Computed values

With PBEsol on HSE06 geometries, we obtain for the S<sub>O</sub> defect in baddeleyite (zirconia) (charge -1, spin 1/2, on the O site with 3 Zr at a mean 2.09 Å, about C1 symmetry, nucleus: Zr with 7 O at 2.07 to 2.28 Å, 3.17 Å from the atom with the most spin) (remark: hardly checked against measurements for such a metal; the orbital term is left out, and may be large; the isotropic part lacks core polarization) a Zr-91 spin-dipolar hyperfine constant A<sub>dip</sub> (A∥ = A<sub>iso</sub> + 2A_dip) of -6.18 MHz.
With DFT-HSE06, we obtain for the Ti<sub>Hf</sub>–Ga<sub>Hf</sub> center in HZO (Pc) (polar orthorhombic phase, Hf and Zr in alternate (001) planes, charge 0, spin 1/2, about C1 symmetry, nucleus: Zr with 7 O at 2.03 to 2.29 Å, 3.53 Å from the atom with the most spin) (remark: hardly checked against measurements for such a metal; a lower, rearranged state exists; the isotropic part lacks core polarization) a Zr-91 spin-dipolar hyperfine constant A<sub>dip</sub> (A∥ = A<sub>iso</sub> + 2A_dip) of -0.48 MHz.